formula & system & method & remark & energy of the transition state less that on the clean surface, both relative to the gas [eV] \\
\hline
elementary step CH$_{3}$CH$_{2}$OH* → CH$_{2}$CH$_{2}$OH* + H* on C$_{6}$H$_{6}$-covered Mo(110) with 1.7 preadsorbed C$_{6}$H$_{6}$ per nm² & 1.75 nm² of surface per periodic cell & rev-vdW-DF2 & this method missed its lab check on clean surfaces' barriers; the clean surface's cell may differ in width & 0.22 \\
reaction Ru(acac)2(CO)2* + O* → Ru(CH3C(O)CHC(CH2)O)(acac)(CO)2* + OH* on Ru(10-15) precovered with 5.9 O per nm² & 1.69 nm² cell, acac: acetylacetonate & optB88-vdW//rev-vdW-DF2 & the same calculation in rev-vdW-DF2 missed its lab check on clean surfaces' barriers; the layer rearranges into a higher form than its reference, and a lower one may exist; the search may have missed a lower arrangement of the layer; the clean surface's cell may differ in width & 2.00 \\
dissociation of adsorbed AlH$_{3}$(N(CH$_{3}$)$_{3}$) into adsorbed AlH$_{3}$ and adsorbed N(CH$_{3}$)$_{3}$ on Rh(111) with 9.9 F nm⁻² preadsorbed & 1.01 nm² of surface per periodic cell & rev-vdW-DF2 & this method missed its lab check on clean surfaces' barriers; the clean surface was searched harder than the layer & 1.23 \\